First-principles data

Within PBEsol, In2Ga2Al3N7 (R3m) (remark: doubtful) is found to have a mean high-frequency relative permittivity of 6.307, a directionally averaged lattice thermal conductivity κ_L at 300 K of 63.49 W m⁻¹ K⁻¹, a lattice thermal conductivity perpendicular to the c axis at 300 K of 81.67 W m⁻¹ K⁻¹, a lattice thermal conductivity κ_L along c at 300 K of 27.14 W m⁻¹ K⁻¹, an average κ_L at 300 K (isotopically pure) of 66.88 W m⁻¹ K⁻¹ and a static refractive index n(0) averaged over directions of 2.511.

AgLa3Y2 (P4/mmm) was studied in PBEsol, where its ρλ perpendicular to the c-axis equals 10.94 10⁻¹⁶ Ω m², its (ρλ)_c equals 32.61 10⁻¹⁶ Ω m², its polycrystalline Poisson's ratio ν (Hill average) equals 0.315, its longitudinal sound speed in the polycrystalline material equals 3.097 km s⁻¹, its speed of sound (shear waves, polycrystal) equals 1.609 km s⁻¹ and its Debye temperature from elastic wave velocities equals 170.8 K.